Computed values

formula & symmetry & case & functional & result \\
\hline
MnCoGa & P3m1 & - & DFT-r2SCAN & average vacancy-set energy 0.48 eV \\
Y3AlN2 & P63/mmc & - & r2SCAN+rVV10 & shear modulus 74 GPa; E 182 GPa \\
intermetallic Sr$_2$Mg$_5$Ag$_5$ & Pmmm & - & r2SCAN+rVV10 & net magnetic moment μ 0.00 μ_B/atom \\
InSiO3 & P1 & no spin & DFT-r2SCAN & atomic volume 12.7 Å³/atom \\